Simulation summary

With r2SCAN, we obtain for an O atom (bonded to 4 In; 2.82 Å from the defect) at interstitial H (charge +1; as a hydroxyl; nearest metals In at 2.5 Å, In at 2.6 Å, In at 2.6 Å, In at 2.7 Å and In at 3.2 Å) in amorphous indium gallium zinc oxide with an atomic ratio of In:Ga:Zn = 10:1:1 (remark: not checked against measurements; a learned potential made the glass; without the cell's charged background, about 0.2 eV higher per unit of positive charge; with the core hole its sign may differ) an initial-state chemical shift of the O 1s binding energy from its mean in the defect-free film of 0.10 eV and an initial-state contribution to the O 1s binding energy shift, referenced to the same atom with no defect present of 0.09 eV.

With LAK ΔSCF on r2SCAN geometries, we obtain for the nearest metal to an H on metal at interstitial H (charge -1) in amorphous indium gallium zinc oxide with an atomic ratio of In:Ga:Zn = 1:3:2 (remark: not checked against measurements; a learned potential made the glass; without the cell's charged background, about 0.2 eV higher per unit of positive charge; some sites include a lasting rearrangement of the glass; most sites probably have a lower form) an avg. ΔBE(Ga 2p) (12 Ga sites, vs. mean Ga BE of the defect-free film) of -0.27 eV, a minimum Ga 2p core-level shift (CLS) across 12 Ga sites, referenced to the mean Ga binding energy in the defect-free film of -0.74 eV, a ΔBE(Ga 2p) relative to the Ga mean in the defect-free film (max of 12 Ga sites) of 0.08 eV, a relative Ga 2p binding energy (Ga mean in the defect-free film set to zero), mean across the 5 sites with 3 O + 1 H coordination of -0.28 eV, a relative Ga 2p binding energy (Ga mean in the defect-free film set to zero), mean across the 6 sites with 4 O + 1 H coordination of -0.27 eV and an avg. ΔBE(In 3d) (5 In sites, vs. mean In BE of the defect-free film) of -0.10 eV.

With r2SCAN+rVV10, we obtain for Si(OEt)4 adsorbed on bare β-Si3N4(0001) (non-dissociative adsorption, θ = 0.67 nm⁻²) (remark: not checked against measurements; partly dissociated, with a bond stretched by over 18%; the surface is metastable, as it has a lower form) an E_ads (negative for stable adsorption) of -5.48 eV.

With LC-ωPBE-D3(BJ)/SMD//B3LYP-D4, we obtain for the reaction of H2O with Zn(OH)(SeH)(H2O)2 in water to give Zn(OH)2(H2O)2 and SeH2 (1 molar in pure water, molecules treated as undissociated, explicit solvent omitted) (remark: checked against only a few measurements) a Gibbs free energy of reaction at 25 °C of 65.1 kJ mol⁻¹.

Calculations on an O atom (bonded to 4 In; to 4 In and 1 Zn without the defect; 3.73 Å from the defect) at interstitial H (charge +1; as a hydroxyl; nearest metals In at 2.6 Å, In at 2.7 Å, In at 2.8 Å, In at 2.9 Å and In at 3.0 Å) in a-In-Zn-O (cation ratio In:Zn = 2:1) with LAK on r2SCAN geometries (remark: such values missed their lab check; a learned potential made the glass) yield a ¹⁷O C_Q of 1.35 MHz.

Calculations on Al diffusion along the [1-210] symmetric tilt boundary with a (10-12) boundary plane in hcp Ru with RPBE (remark: the same calculation in r2SCAN missed its lab check; may depend on the cell's width) yield an activation energy difference relative to bulk diffusion, along the easiest direction of -1.09 eV and a lowest grain-boundary diffusion activation energy relative to bulk, including the segregation energy of -1.62 eV.

With harmonic transition-state theory on RPBE//rev-vdW-DF2, we obtain for the reaction Cu(CH3N(CH3)CH2C(CH3)O)(dmap)* → Cu(dmap)* + CH3N(CH3)CH2C(CH3)O* on Al/Cu-terminated η2-CuAl(001) (axes b < c < a) (dmap: 1-dimethylamino-2-propoxide) (remark: the saddle has no imaginary mode on a rigid slab) a log10 k_fwd (s⁻¹) at 200 °C of 5.2, a log10 k_fwd (s⁻¹) at 300 °C of 6.6, a log10 k_fwd (s⁻¹) at 400 °C of 7.5 and a log10 of the reverse rate constant in s⁻¹ at 300 °C, per site at unit coverages of -6.8.

With transition-state theory on r2SCAN+rVV10, we obtain for the etch step (*Ge)2GeI2 → the surface without it + GeI2(g) (GeI2 leaving; once the site has reacted with 1 HI) on dimerized Ge(100)-(2×1) with one terminal Ge-H bond per dimer atom (periodic slab with a lateral area of 1.28 nm²) (remark: this method missed its lab check on barriers; the products lie above the transition state; the saddle may be that of another motion) a log10 of the barrier-crossing rate constant in s⁻¹ at 25 °C of -15.0, a log10 of the barrier-crossing rate constant in s⁻¹ at 250 °C of -2.5 and a log10 of the barrier-crossing rate constant in s⁻¹ at 600 °C of 4.2.

Calculations on the reaction NH2(g) + H* → NH3(g) (abstraction by a radical) at a surface N adatom on GaN (0001) growth surface, 2×2, with N adatoms and H surface coverage (1.05 nm² slab cell) with RPBE//r2SCAN+rVV10 (remark: not checked against measurements; the surface has already gained unpaired spins) yield an adsorption energy before reaction (negative if bound) of -1.18 eV.

Calculations on Pd diffusion along the Σ5(210)[001] STGB in fcc Ir with r2SCAN (remark: this method missed its lab check) yield a solute segregation energy from the preferred site in bulk iridium (negative for binding) of -0.57 eV.

Calculations on oxygen interstitial defect in a-Ga-Zn-O, Ga/Zn = 5/1 (at a site where it rests at charge 0 as a peroxide ion, with O bonded to Ga at 1.89 Å, and O bonded to Ga at 1.93 Å, Ga at 1.96 Å, Fermi level at the conduction band minimum, against ½O2) with r2SCAN (remark: a learned potential made the glass; not checked against measurements, and a related check on crystals missed; one site in one model) yield a formation energy of the defect in the -2 charge state of -1.82 eV.

With r2SCAN, we obtain for S trapped at a vacancy of Ta in TaC (Fm-3m) (remark: not checked against measurements; the small cell strains the interstitial, raising its energy) a log₁₀(N_vac/N_host) for a trapped S fraction of 0.5 at T = 100 °C of -56.3, a log₁₀(N_vac/N_host) for a trapped S fraction of 0.5 at T = 400 °C of -31.5 and a log₁₀(N_vac/N_host) for a trapped S fraction of 0.5 at T = 800 °C of -20.0.